Simulation summary

Within r2SCAN meta-GGA, CsSbS2 [P21/c] is found to have a B$_0$ of 15 GPa.
Within r2SCAN meta-GGA, monoclinic hafnium(IV) fluoride [C2/c, No. 15] is found to have a B$_0$ of 149 GPa.
Within r2SCAN meta-GGA, orthorhombic Cs$_2$P$_2$S$_6$ [Immm, No. 71] is found to have a B$_0$ of 9 GPa.
monoclinic Si$_2$SeS [P2$_1$/m, No. 11] was studied in r2SCAN+rVV10, where its B$_0$ equals 38 GPa.
Within r2SCAN+rVV10, trigonal La$_2$GeCl$_2$ [P$\bar{3}$m1, No. 164] is found to have a B$_0$ of 40 GPa.
Within r2SCAN+U, Ac3Fe2O9 [P-3m1] is found to have a B$_0$ of 145 GPa.
lautite (CuAsS) was studied in r2SCAN+rVV10, where its B$_0$ equals 80 GPa.
Within r2SCAN meta-GGA, cubic manganese gallium nitride [Pm$\bar{3}$m, No. 221] is found to have a B$_0$ of 110 GPa.
tetragonal CuSrO$_2$ was studied in r2SCAN+U, where its B$_0$ equals 123 GPa.
Within r2SCAN+rVV10, monoclinic Ga$_4$HgSb$_4$Te [Cm, No. 8] is found to have a B$_0$ of 52 GPa.
monoclinic Nb$_8$Cu$_2$O$_{21}$ [C2/m, No. 12] was studied in r2SCAN meta-GGA, where its B$_0$ equals 225 GPa.
Lu3Sb2Se [Immm] was studied in r2SCAN meta-GGA, where its B$_0$ equals 73 GPa.
Within r2SCAN+U, monoclinic Cr$_2$FeKO$_8$ [C2/m, No. 12] is found to have a B$_0$ of 32 GPa.
monoclinic HgAgAsS$_3$ [Cc, No. 9] was studied in r2SCAN+rVV10, where its B$_0$ equals 41 GPa.
Within r2SCAN meta-GGA, monoclinic ZnNi$_2$B [C2/m, No. 12] is found to have a B$_0$ of 193 GPa.
Within r2SCAN+rVV10, orthorhombic Y$_2$NaTe$_3$ [Immm, No. 71] is found to have a B$_0$ of 49 GPa.
tetragonal Sc$_4$AsS$_3$ [I4/mmm, No. 139] was studied in r2SCAN meta-GGA, where its B$_0$ equals 101 GPa.
monoclinic V$_6$GeC$_3$ [P2$_1$/m, No. 11] was studied in r2SCAN meta-GGA, where its B$_0$ equals 234 GPa.
Within r2SCAN+rVV10, tetragonal TiCu$_4$Se$_4$ [I$\bar{4}$2m, No. 121] is found to have a B$_0$ of 74 GPa.
rhombohedral Sc$_2$AsTe [R$\bar{3}$m, No. 166] was studied in r2SCAN meta-GGA, where its B$_0$ equals 78 GPa.
orthorhombic Ga$_2$Pd$_6$Ni [Fmmm, No. 69] was studied in r2SCAN meta-GGA, where its B$_0$ equals 169 GPa.
tetragonal W$_2$Ta [I4/mmm, No. 139] was studied in r2SCAN meta-GGA, where its B$_0$ equals 280 GPa.
Within r2SCAN+U, CaMnB2O5 [P21/c] is found to have a B$_0$ of 105 GPa.
orthorhombic K$_2$SiN$_2$ [Ibam, No. 72] was studied in r2SCAN meta-GGA, where its B$_0$ equals 46 GPa.